Mn<sub>3</sub>CoAl<sub>4</sub> (space group P4/mmm, #123), germanium at the aluminum position (12-fold site), 1 in every 16 substituted by r2SCAN+rVV10 -> density of states within about 0.4 eV of the Fermi level 0.454 states/eV per atom, spin polarisation near the Fermi level -28.64 %, net spin moment of the cell 31.31 μB, largest spin moment on one atom 2.848 μB
Hf4Co2CuRh (space group P4/mmm) by r²SCAN (remark: doubtful: the cells may be in different spin or electronic states, so their differences needn't come from the stated change) -> density of states within about 0.4 eV of the Fermi level 0.654 states/eV per atom
Pu3Al (space group P4mm) by r²SCAN -> density of states within about 0.4 eV of the Fermi level 1.347 states/eV per atom, largest spin moment on one atom 4.462 μB
La2Ru5Si4 (space group Fmmm) by rSCAN -> density of states within about 0.4 eV of the Fermi level 0.312 states/eV per atom
Cu4Te2S (space group P21/m) by HSE06 -> density of states within about 0.4 eV of the Fermi level 0.364 states/eV per atom
Ta<sub>2</sub>Sn (space group I4/mmm, #139) by optB88-vdW -> density of states within about 0.4 eV of the Fermi level 0.494 states/eV per atom
L12 Fe3Ni (space group Pm-3m), neutral Fe vacancy, 32-atom cell by PBEsol -> density of states within about 0.4 eV of the Fermi level 1.468 states/eV per atom, spin polarisation near the Fermi level 2.20 %, net spin moment of the cell 52.09 μB, largest spin moment on one atom 2.227 μB
V<sub>13</sub>Mo<sub>3</sub> (space group Amm2, #38), neutral vanadium vacancy (site 3 of 7), 32-atom supercell by HSE06 -> density of states within about 0.4 eV of the Fermi level 0.989 states/eV per atom